DFT results

Task: estimate the PBE0-D3(BJ)//ωB97X-D3(BJ) result for the gas-phase silylation WOCl4 + SiHCl3 → WO(SiCl3)Cl3 + HCl (remark: not checked against measurements).
Answer: activation enthalpy at 298 K (from separated reactants, singlet path) 136.1 kJ/mol